r2SCAN gives a Zn atom (bonded to 4 O; 3.47 Å from the defect) at interstitial H (charge +1; as a hydroxyl; nearest metals Zn at 2.4 Å, Zn at 2.4 Å, In at 2.6 Å, Zn at 2.7 Å and In at 2.9 Å) in non-crystalline InGaZnO₄ formed by cooling at 3 kelvin per picosecond (remark: not checked against measurements; a learned potential made the glass; without the cell's charged background, about 0.2 eV higher per unit of positive charge; with the core hole its sign may differ) an initial-state Zn 1s binding-energy shift (relative to its element's mean in the defect-free film) of 0.15 eV and an initial-state Zn 1s binding-energy shift (relative to the same atom without the defect) of 0.19 eV.